Simulation summary

crystal; case; method; remark; result
the aqueous cleavage of the Si-O bond of Si(OH)F2-OSiH3 (a cluster model of SiO2) by H2SO4; 3 further explicit waters, etchant at 1 mol/L, its parts already together, associative path; PBE0-D3(BJ)/SMD//B3LYP-D4; "this method missed its lab check; the change with temperature is unreliable"; "per-bond log10 TST rate (rate in s⁻¹) for 1 M preassociated etchant at T = 80 °C 0.4; per-bond log10 TST rate (rate in s⁻¹) for 1 M preassociated etchant at T = 160 °C 0.9"
the aqueous cleavage of the Si-C bond of Si(OH)3-CH3 (a cluster model of a low-k organosilicate) by acid hydrolysis with H3O⁺; 3 further explicit waters, etchant at 1 mol/L, dissociative path; r2SCAN-D4/SMD//B3LYP-D4; "this method missed its lab check; the change with temperature is unreliable; probably too high, as the hydronium must stay beside the bond"; "per-bond log10 TST rate (rate in s⁻¹) for 1 M etchant at T = 80 °C -12.3; per-bond log10 TST rate (rate in s⁻¹) for 1 M etchant at T = 160 °C -9.5"
the aqueous oxidation of the Si-Ge bond of Si(OSiH3)3-GeH3 (a cluster model of SiGe under its native oxide) by peracetic acid; 3 further explicit waters, etchant at 1 mol/L, multistep oxidation; ωB97M-V/C-PCM//B3LYP-D4; "this method missed its lab check; the change with temperature is unreliable; ωB97M-V's barriers for Ge and SiGe are far above those from measured etch rates"; per-bond log10 TST rate (rate in s⁻¹) for 1 M etchant at T = 80 °C -4.0
HF-induced splitting of In(OH)₂(H₂O)-PH₂ (InP model cluster) at its In–P bond under aqueous conditions; no further explicit waters, etchant at 1 mol/L, a path on which the metal first binds the new group; PBE0-D3(BJ)/SMD//B3LYP-D4; "this method missed its lab check; the change with temperature is unreliable; the metal has fewer neighbors than in many solids, so may react far more easily than its film; the metal may hold too few waters; ωB97M-V's barriers on metals are below measured ones"; per-bond log10 TST rate (rate in s⁻¹) for 1 M etchant at T = 80 °C -1.3
aqueous cleavage of the In-O bond of [In(OH)3-OSi(OH)3]⁻ (a cluster model of a silicate of In) by water; pure-water hydrolysis, 3 explicit water molecules added; LC-ωPBE-D3(BJ)/SMD//B3LYP-D4; "this method missed its lab check; the change with temperature is unreliable; the metal has fewer neighbors than in many solids, so may react far more easily than its film; the metal may hold too few waters; ωB97M-V's barriers on metals are below measured ones; forms with a further bridge, which can be much lower, were left out"; "log10(k_Eyring/s⁻¹) per bond at 80 °C in pure water 7.7; log10(k_Eyring/s⁻¹) per bond at 160 °C in pure water 6.8"
H₃PO₄-induced splitting of Si(CH₃)₃-NHSiH₃ (SiCN model cluster) at its Si–N bond under aqueous conditions; 3 additional explicit water molecules, 1 M etchant, direct pathway without adduct formation; ωB97M-V/C-PCM//B3LYP-D4; "this method missed its lab check; the change with temperature is unreliable; ωB97M-V's Si-N barriers are far below those from measured etch rates"; "per-bond log10 TST rate (rate in s⁻¹) for 1 M etchant at T = 80 °C 2.2; per-bond log10 TST rate (rate in s⁻¹) for 1 M etchant at T = 160 °C 2.3"
the aqueous cleavage of the Ge-Si bond of Ge(OSiH3)2(SiH3)-SiH3 (a cluster model of SiGe under its native oxide) by HF; 3 further explicit waters, etchant at 1 mol/L, associative path; PBE0-D3(BJ)/SMD//B3LYP-D4; "this method missed its lab check; the change with temperature is unreliable; ωB97M-V's barriers for Ge and SiGe are far above those from measured etch rates"; per-bond log10 TST rate (rate in s⁻¹) for 1 M etchant at T = 80 °C -11.5
the aqueous cleavage of the Si-Si bond of Si(SiH3)2(OH)-SiH3 (a cluster model of silicon) by water; no further explicit waters, etchant at 1 mol/L, direct path with no adduct; DLPNO-CCSD(T)/CBS//B3LYP-D4 plus ωB97M-V/SMD solvation; "this method missed its lab check; the change with temperature is unreliable"; "log10(k_Eyring/s⁻¹) per bond at 80 °C in pure water -11.7; log10(k_Eyring/s⁻¹) per bond at 160 °C in pure water -8.0"
the aqueous cleavage of the Si-H bond of Si(GeH3)(SiH3)(OH)-H (a cluster model of SiGe) by HF; 3 further explicit waters, etchant at 1 mol/L, associative path; PBE0-D3(BJ)/SMD//B3LYP-D4; "this method missed its lab check; the change with temperature is unreliable"; per-bond log10 TST rate (rate in s⁻¹) for 1 M etchant at T = 80 °C 2.3
aqueous cleavage of the Si-Cl bond of Si(OSiH3)(OH)2-Cl (a cluster model of SiO2 with leftover Cl) by water; adduct-free direct route in pure H₂O, 3 explicit waters in addition to the reactants; r2SCAN-D4/SMD//B3LYP-D4; "this method missed its lab check; the change with temperature is unreliable"; "log10(k_Eyring/s⁻¹) per bond at 80 °C in pure water 5.8; log10(k_Eyring/s⁻¹) per bond at 160 °C in pure water 5.7"
aqueous-phase hydrolysis of the Si-O linkage by H₃O⁺ in the SiF₃-OSiH₃ cluster representing SiO₂; explicit solvation by 3 further H2O, 1 mol dm⁻³ etchant, by an associative mechanism; DLPNO-CCSD(T)/CBS//B3LYP-D4 plus ωB97M-V/SMD solvation; "this method missed its lab check; the change with temperature is unreliable; probably too high, as the hydronium must stay beside the bond"; "per-bond log10 TST rate (rate in s⁻¹) for 1 M etchant at T = 80 °C -0.9; per-bond log10 TST rate (rate in s⁻¹) for 1 M etchant at T = 160 °C -0.4"
aqueous cleavage of the Si-F bond of Si(OSiH3)3-F (a cluster model of fluorinated SiO2) by H3PO4; explicit solvation by 3 further H2O, 1 mol dm⁻³ etchant, by an associative mechanism; PBE0-D3(BJ)/SMD//B3LYP-D4; "this method missed its lab check; the change with temperature is unreliable"; "per-bond log10 TST rate (rate in s⁻¹) for 1 M etchant at T = 80 °C 0.3; per-bond log10 TST rate (rate in s⁻¹) for 1 M etchant at T = 160 °C 0.4"
Si etch reaction in which HF₂⁻(aq) accompanied by NH₄⁺(aq) cleaves the Si-Si bond of the model cluster Si(SiH₃)(OH)₂-SiH₃; associative route in 1 M pre-associated etchant with 3 extra explicit solvent waters; r2SCAN-D4/SMD//B3LYP-D4; "this method missed its lab check; the change with temperature is unreliable"; per-bond log10 TST rate (rate in s⁻¹) for 1 M preassociated etchant at T = 80 °C 3.6
the aqueous cleavage of the Si-N bond of Si(OH)3-NHSiH3 (a cluster model of silicon nitride) by H2F3⁻; 3 further explicit waters, etchant at 1 mol/L, associative path; r2SCAN-D4/SMD//B3LYP-D4; "this method missed its lab check; the change with temperature is unreliable; ωB97M-V's Si-N barriers are far below those from measured etch rates"; per-bond log10 TST rate (rate in s⁻¹) for 1 M etchant at T = 80 °C 5.0
B–O bond cleavage in B(OH)₂-OSi(OH)₃ (a borosilicate glass cluster model) by H₂SO₄ in aqueous solution; associative route in 1 M pre-associated etchant with 3 extra explicit solvent waters; r2SCAN-D4/SMD//B3LYP-D4; "this method missed its lab check; the change with temperature is unreliable"; "per-bond log10 TST rate (rate in s⁻¹) for 1 M preassociated etchant at T = 80 °C 2.9; per-bond log10 TST rate (rate in s⁻¹) for 1 M preassociated etchant at T = 160 °C 2.9"
cleavage of the Ge–O bond by aqueous F⁻ in the GeH₂(SiH₃)-OH cluster model of SiGe; explicit solvation by 3 further H2O, 1 mol dm⁻³ etchant, by an associative mechanism; ωB97M-V/C-PCM//B3LYP-D4; "this method missed its lab check; the change with temperature is unreliable; rough, as its top isn't a saddle"; per-bond log10 TST rate (rate in s⁻¹) for 1 M etchant at T = 80 °C -1.3
aqueous cleavage of the Si-H bond of Si(OSiH3)3-H (a cluster model of silicon's native oxide) by water (helped by NH3); explicit solvation by 3 further H2O, 1 mol dm⁻³ etchant, by an associative mechanism; LC-ωPBE-D3(BJ)/SMD//B3LYP-D4; "this method missed its lab check; the change with temperature is unreliable"; per-bond log10 TST rate (rate in s⁻¹) for 1 M etchant at T = 80 °C -1.1
the aqueous cleavage of the Si-C bond of Si(CH2SiH3)F2-CH2SiH3 (a cluster model of SiC or SiCO) by acid hydrolysis with H3O⁺; 3 further explicit waters, etchant at 1 mol/L, direct path with no adduct; PBE0-D3(BJ)/SMD//B3LYP-D4; "this method missed its lab check; the change with temperature is unreliable; probably too high, as the hydronium must stay beside the bond"; "per-bond log10 TST rate (rate in s⁻¹) for 1 M etchant at T = 80 °C -17.9; per-bond log10 TST rate (rate in s⁻¹) for 1 M etchant at T = 160 °C -13.7"
aqueous cleavage of the Si-Sb bond of SiH2(OH)-SbH2 (a cluster model of antimony-doped silicon) by HF2⁻; explicit solvation by 3 further H2O, 1 mol dm⁻³ etchant, by an associative mechanism; r2SCAN-D4/SMD//B3LYP-D4; "this method missed its lab check; the change with temperature is unreliable; the vibrations don't confirm a saddle"; per-bond log10 TST rate (rate in s⁻¹) for 1 M etchant at T = 80 °C 4.6
HF attack on Si(OH)₂F-CH₂SiH₃ (a cluster representing SiC or SiCO) in water leading to Si–C cleavage; 3 additional explicit water molecules, 1 M etchant, direct pathway without adduct formation; DLPNO-CCSD(T)/CBS//B3LYP-D4 plus ωB97M-V/SMD solvation; "this method missed its lab check; the change with temperature is unreliable"; per-bond log10 TST rate (rate in s⁻¹) for 1 M etchant at T = 80 °C -12.7
the aqueous cleavage of the Si-Si bond of SiH(SiH3)2-SiH3 (a cluster model of silicon) by water (helped by F⁻); 3 further explicit waters, etchant at 1 mol/L, associative path; LC-ωPBE-D3(BJ)/SMD//B3LYP-D4; "this method missed its lab check; the change with temperature is unreliable"; per-bond log10 TST rate (rate in s⁻¹) for 1 M etchant at T = 80 °C -9.2
aqueous-phase hydrolysis of the Ta-O linkage by H₃O⁺ in the TaO(OH)₂-OTaO(OH)₂ cluster representing Ta₂O₅; 1 further explicit water, etchant at 1 mol/L, hydrolysis; PBE0-D3(BJ)/SMD//B3LYP-D4; "this method missed its lab check; the change with temperature is unreliable; rough, as its top isn't a saddle; the metal has fewer neighbors than in many solids, so may react far more easily than its film; the metal may hold too few waters; with so few waters the separated reactants lie too high, so the etchant seems too reactive; ωB97M-V's barriers on metals are below measured ones; forms with a further bridge, which can be much lower, were left out"; "per-bond log10 TST rate (rate in s⁻¹) for 1 M etchant at T = 80 °C 5.8; per-bond log10 TST rate (rate in s⁻¹) for 1 M etchant at T = 160 °C 6.9"
the aqueous oxidation of the Si-Si bond of Si(OH)F2-SiH3 (a cluster model of silicon) by H2O2; 3 further explicit waters, etchant at 1 mol/L, multistep oxidation; ωB97M-V/C-PCM//B3LYP-D4; "this method missed its lab check; the change with temperature is unreliable"; per-bond log10 TST rate (rate in s⁻¹) for 1 M etchant at T = 80 °C -1.2
aqueous cleavage of the Sn-O bond of Sn(OH)3-OZn(OH)(H2O)2 (a cluster model of an oxide of In, Ga, Zn or Sn, such as IGZO or ITO) by HF; 3 additional explicit water molecules, 1 M etchant, pathway in which the metal first binds the incoming group; ωB97M-V/C-PCM//B3LYP-D4; "this method missed its lab check; the change with temperature is unreliable; the metal has fewer neighbors than in many solids, so may react far more easily than its film; the metal may hold too few waters; ωB97M-V's barriers on metals are below measured ones; forms with a further bridge, which can be much lower, were left out"; per-bond log10 TST rate (rate in s⁻¹) for 1 M etchant at T = 80 °C 2.3
aqueous cleavage of the Si-O bond of Si(CH3)(OH)2-OSiH3 (a cluster model of a low-k organosilicate) by HF with acetic acid; associative route in 1 M pre-associated etchant with 3 extra explicit solvent waters; r2SCAN-D4/SMD//B3LYP-D4; "this method missed its lab check; the change with temperature is unreliable"; per-bond log10 TST rate (rate in s⁻¹) for 1 M preassociated etchant at T = 80 °C 3.7
the aqueous cleavage of the Si-N bond of Si(NHSiH3)3-NH2 (a cluster model of silicon nitride) by H2SO4; 3 further explicit waters, etchant at 1 mol/L, its parts already together, associative path; LC-ωPBE-D3(BJ)/SMD//B3LYP-D4; "this method missed its lab check; the change with temperature is unreliable; ωB97M-V's Si-N barriers are far below those from measured etch rates"; "per-bond log10 TST rate (rate in s⁻¹) for 1 M preassociated etchant at T = 80 °C 8.6; per-bond log10 TST rate (rate in s⁻¹) for 1 M preassociated etchant at T = 160 °C 9.2"
Zn–O cleavage by HF(aq) in Zn(OH)(H₂O)₂–OZn(OH)(H₂O)₂ (In, Ga, Zn or Sn oxide model cluster, e.g. for IGZO or ITO); 3 additional explicit water molecules, 1 M etchant, pathway in which the metal first binds the incoming group; r2SCAN-D4/SMD//B3LYP-D4; "this method missed its lab check; the change with temperature is unreliable; the metal has fewer neighbors than in many solids, so may react far more easily than its film; the metal may hold too few waters; ωB97M-V's barriers on metals are below measured ones; forms with a further bridge, which can be much lower, were left out"; per-bond log10 TST rate (rate in s⁻¹) for 1 M etchant at T = 80 °C 8.4
aqueous cleavage of the Si-O bond of Si(OH)3-OSO2OH (a cluster model of SiO2 in sulfuric acid) by H3PO4; explicit solvation by 3 further H2O, 1 mol dm⁻³ etchant, by an associative mechanism; r2SCAN-D4/SMD//B3LYP-D4; "this method missed its lab check; the change with temperature is unreliable"; "per-bond log10 TST rate (rate in s⁻¹) for 1 M etchant at T = 80 °C 6.7; per-bond log10 TST rate (rate in s⁻¹) for 1 M etchant at T = 160 °C 7.8"
the aqueous cleavage of the Si-N bond of Si(OH)3-NH2 (a cluster model of silicon nitride) by water (helped by ethylenediamine); 3 further explicit waters, etchant at 1 mol/L, associative path; ωB97M-V/C-PCM//B3LYP-D4; "this method missed its lab check; the change with temperature is unreliable; ωB97M-V's Si-N barriers are far below those from measured etch rates"; per-bond log10 TST rate (rate in s⁻¹) for 1 M etchant at T = 80 °C 5.1
aqueous oxidation of the Si-H bond of SiH(SiH3)2-H (a cluster model of silicon) by H2O2 with HF; 1 mol dm⁻³ preassociated etchant, 3 further water molecules treated explicitly, oxidation in one elementary step; DLPNO-CCSD(T)/CBS//B3LYP-D4 plus ωB97M-V/SMD solvation; "this method missed its lab check; the change with temperature is unreliable; B3LYP-D4 and ωB97M-V disagree, so the saddle may be misplaced"; per-bond log10 TST rate (rate in s⁻¹) for 1 M preassociated etchant at T = 80 °C -10.2
Si-Si bond cleavage in Si(SiH₃)₂(OH)-SiH₃ (a cluster model of silicon) by HF in aqueous solution; no further explicit waters, etchant at 1 mol/L, direct path with no adduct; PBE0-D3(BJ)/SMD//B3LYP-D4; "this method missed its lab check; the change with temperature is unreliable"; per-bond log10 TST rate (rate in s⁻¹) for 1 M etchant at T = 80 °C -12.2
Si–H bond-breaking reaction of SiGe with HF in aqueous media (cluster model: Si(GeH₃)₂F–H); explicit solvation by 3 further H2O, 1 mol dm⁻³ etchant, by an associative mechanism; LC-ωPBE-D3(BJ)/SMD//B3LYP-D4; "this method missed its lab check; the change with temperature is unreliable"; per-bond log10 TST rate (rate in s⁻¹) for 1 M etchant at T = 80 °C 1.6